First-principles data

Co2NiSi6 [C2/m] by PBEsol → electronic density of states near the Fermi level (within about 0.4 eV) 0.250 states/eV per atom
heazlewoodite (nickel subsulphide) by PBE → electronic density of states near the Fermi level (within about 0.2 eV) 0.388 states/eV per atom
LuTaO4 [P2/c], (001) surface, 10.5 Å film by PBEsol (remark: doubtful: it includes the strain energy of another functional's geometry) → surface formation energy 1.4 J/m2
monoclinic silver(I) carbonate, (001) facet, 15.0 Å slab by PW91 → E_vac − E_CBM 5.4 eV